DFT-HSE06 gives TeO2 (space group P3121) a formation energy of -0.93 eV/atom. As measured, TeO2 (P41212) has a formation enthalpy of -77.1 kcal/mol (298 K).

DFT-r2SCAN predicts that Fe5Co5Al6Si4 (space group I-4) has a formation energy of -0.41 eV/atom.

r²SCAN+rVV10 predicts that Bi2BaO4 (space group C2/m) has a formation energy of -1.88 eV/atom.

DFT-r2SCAN gives MoW2B6 (space group Cmcm) a formation energy of -0.36 eV/atom.